{"formula": "Si(001)–Si3N4 interface", "case": "Si atom (bonded to 3 Si at 2.43 to 2.50 Å; 2.5 Å from the defect's centre; 2.0 Å into the Si from the interface) at a Si vacancy with added 2 H (charge -1; spin moment 1 μB; 4.3 Å into the Si from the interface) in a stack", "xc": "PBEsol ΔSCF on HSE06 geometries", "remark": "atoms' shifts narrowly missed their lab check; one small model of the interface; the frozen core made Si's shifts 12% too large in test molecules", "ΔE_init(Si 2p) relative to the mean binding energy inside the defect-free Si [eV]": -0.14, "Si 2p XPS shift, screening part (ref. average peak position inside defect-free silicon) [eV]": -0.33}
{"formula": "Si(110)–SiO2 interface", "case": "Si atom (bonded to 3 Si at 2.35 to 2.40 Å; 2.2 Å from the defect's centre; 4.6 Å into the Si from the interface) at a Si vacancy (charge -1; spin moment 1 μB; 4.8 Å into the Si from the interface) in a stack", "xc": "PBEsol ΔSCF on HSE06 geometries", "remark": "atoms' shifts narrowly missed their lab check; one small model of the interface; the frozen core made Si's shifts 12% too large in test molecules", "initial-state contribution to the Si 2p core-level shift relative to the same atom without the defect [eV]": -0.39}